DFT results

YSc2InN4 (I-4m2), (100) surface, 11.6 Å film | GGA-PBEsol | surface energy 1.06 J/m2
LuAlGa2O6 (Cm, monoclinic) | MACE-MPA-0+D3(BJ) (machine-learned potential) | volume 11.3 Å³/atom